Simulation summary

ωB97M-V/SMD//B3LYP-D4 with 12 explicit outer waters run on [Ni(C₂H₄NO₂)₃]- (solvent: water), octahedral, triplet, ligand bound by 3 amine N and 3 carboxyl O; ligand, in any protonation state: glycinate finished: combined IAO charge of all outer-sphere H2O molecules = -0.52 e
ωB97M-V/SMD//B3LYP-D4 with 12 explicit outer waters run on aqueous [MoOF(OH)3(H2O)]⁻, octahedral, doublet finished: combined IAO charge of all outer-sphere H2O molecules = -0.13 e
ωB97M-V/SMD//B3LYP-D4 with 12 explicit outer waters run on [SnCl₂(H₂O)] (solvent: water), trigonal pyramidal, singlet finished: combined IAO charge of all outer-sphere H2O molecules = 0.08 e
ωB97M-V/SMD//B3LYP-D4 with 12 explicit outer waters run on aqueous [Zr(C5H8NO4)(OH)3(H2O)], octahedral, singlet, ligand bound by 2 carboxyl O, protonated at amine N; ligand, in any protonation state: L-glutamate finished: combined IAO charge of all outer-sphere H2O molecules = 0.02 e
ωB97M-V/SMD//B3LYP-D4 with 12 explicit outer waters run on [Zr(H₃SiO₄)₂(H₂O)₆]²⁺ complex in water, dodecahedral, singlet, ligand bound by 2 O, protonated at O ×6; ligand, in any protonation state: silicate finished: combined IAO charge of all outer-sphere H2O molecules = 0.92 e
ωB97M-V/SMD//B3LYP-D4 with 12 explicit outer waters run on aqueous [MoO(C2H3O2)(OH)2(H2O)2], octahedral, doublet, ligand bound by 1 carboxyl O; ligand, in any protonation state: acetate finished: combined IAO charge of all outer-sphere H2O molecules = 0.15 e
ωB97M-V/SMD//B3LYP-D4 with 12 explicit outer waters run on [Sn(C₂H₄NO₂)(OH)₅]²⁻ in aqueous solution, octahedral, singlet, ligand bound by 1 amine N; ligand, in any protonation state: glycinate finished: combined IAO charge of all outer-sphere H2O molecules = -0.85 e
ωB97M-V/SMD//B3LYP-D4 with 12 explicit outer waters run on [Fe(C₂H₈N₂)₃]³⁺ dissolved in water, octahedral, doublet, ligand bound by 6 amine N; ligand, in any protonation state: ethylenediamine finished: combined IAO charge of all outer-sphere H2O molecules = 0.31 e
ωB97M-V/SMD//B3LYP-D4 with 12 explicit outer waters run on [AsO₃(C₂H₃O₂)]²⁻ in aqueous solution, tetrahedral, singlet, ligand bound by 1 carboxyl O; ligand, in any protonation state: acetate finished: combined IAO charge of all outer-sphere H2O molecules = -0.67 e
ωB97M-V/SMD//B3LYP-D4 with 12 explicit outer waters run on [Te(HO₂)₂(OH)₂(H₂O)] (solvent: water), square pyramidal, singlet, ligand bound by 2 O, protonated at O ×2; ligand, in any protonation state: peroxide finished: combined IAO charge of all outer-sphere H2O molecules = 0.04 e
ωB97M-V/SMD//B3LYP-D4 with 12 explicit outer waters run on aqueous [Mo(C6H4O2)(H2O)4]⁺, octahedral, quartet, ligand bound by 2 phenolic O; ligand, in any protonation state: catecholate finished: combined IAO charge of all outer-sphere H2O molecules = 0.36 e
ωB97M-V/SMD//B3LYP-D4 with 12 explicit outer waters run on aqueous [Ir(C2H8N2)(H2O)4]³⁺, octahedral, singlet, ligand bound by 2 amine N; ligand, in any protonation state: ethylenediamine finished: combined IAO charge of all outer-sphere H2O molecules = 0.75 e
ωB97M-V/SMD//B3LYP-D4 with 12 explicit outer waters run on aqueous [Fe(C6H5O7)(OH)(H2O)2]²⁻, octahedral, quintet, ligand bound by 1 alcohol OH and 2 carboxyl O, protonated at coordinated alcohol O; ligand, in any protonation state: citrate finished: combined IAO charge of all outer-sphere H2O molecules = -0.67 e
ωB97M-V/SMD//B3LYP-D4 with 12 explicit outer waters run on [Ce(C₄H₂O₄)(H₂O)₈]⁺ in aqueous solution, capped square antiprismatic, doublet, ligand bound by 1 carboxyl O; ligand, in any protonation state: maleate finished: combined IAO charge of all outer-sphere H2O molecules = 0.20 e
ωB97M-V/SMD//B3LYP-D4 with 12 explicit outer waters run on [Hf(H₂PO₄)₂(H₂O)₆]²⁺ complex in water, dodecahedral, singlet, ligand bound by 2 phosphoryl O, protonated at phosphoryl O ×4; ligand, in any protonation state: phosphate finished: combined IAO charge of all outer-sphere H2O molecules = 0.86 e
ωB97M-V/SMD//B3LYP-D4 with 12 explicit outer waters run on [WF(OH)₅]²⁻ in aqueous solution, octahedral, triplet finished: combined IAO charge of all outer-sphere H2O molecules = -0.69 e
ωB97M-V/SMD//B3LYP-D4 with 12 explicit outer waters run on [Pt(C₂H₃O₂)(OH)(H₂O)₂] (solvent: water), square planar, singlet, ligand bound by 1 carboxyl O; ligand, in any protonation state: acetate finished: combined IAO charge of all outer-sphere H2O molecules = 0.05 e